DFT results

Within DFT-r2SCAN, NiCuAl2 [Fm-3m] is found to have a formation energy of -0.47 eV/atom.
Within r²SCAN+U, CuMg5O6 [Pmma] is found to have a density of 4.16 g/cm³ and an energy above competing phases of 16 meV/atom.
Ba4SrCo2N4 [P2_1/c] was studied in DFT-r2SCAN, where its bulk modulus equals 44 GPa.
Within DFT-r2SCAN, the (0001) face of Mg5Ni5Sb [P3m1] (non-spin-polarized) is found to have a surface energy of 0.96 J/m2.
In6IrO12 [R-3] was studied in DFT-r2SCAN (remark: without scattering by spins), where its lattice thermal conductivity along a at 300 K by the Boltzmann equation in r2SCAN equals 3.44 W/(m K), its lattice thermal conductivity along b at 300 K by the Boltzmann equation in r2SCAN equals 3.44 W/(m K), its lattice thermal conductivity along c at 300 K by the Boltzmann equation in r2SCAN equals 4.99 W/(m K), its mean lattice thermal conductivity with one isotope of each element at 300 K by the Boltzmann equation in r2SCAN equals 3.96 W/(m K) and its lattice thermal conductivity in its best direction at 300 K by the Boltzmann equation in r2SCAN equals 4.99 W/(m K).
CrTiN2 [I4_1/amd] was studied in DFT-r2SCAN, where its formation energy equals -1.37 eV/atom.
Within DFT-r2SCAN, CaP2N4 [P2_1] is found to have a magnetic moment of 0.00 μB/atom.
Within DFT-r2SCAN, ZnGa2P2S [Cmc21] is found to have a shear modulus of 48 GPa and a Young's modulus of 121 GPa.
strontium peroxide [Pna2_1] was studied in rev-vdW-DF2, where its magnetic moment equals 0.00 μB/atom.
Within TASK, Mg4Se3S [R-3m] is found to have a calculated excess of the least direct gap over the band gap in TASK of 0.75 eV.
Within DFT-r2SCAN, Ta4GeSi7 [P6222] is found to have a shear modulus of 153 GPa and a Young's modulus of 362 GPa.
Within r²SCAN+rVV10, ThMo6Te3Se5 [R3] (remark: with spin-orbit coupling) is found to have an energy above competing phases of 44 meV/atom.